Computed values

We ran DFT (r2SCAN) on Ir1 Ni2 Si1 (space group Fmmm) and found that its magnetisation is 0.22 T and its spin polarisation at Fermi level is -10 %.